First-principles data

Formula; Symmetry; Functional; Magnetic moment per atom [μB/atom]
CoFeSi; P3m1, no. 156; r²SCAN+rVV10; 1.00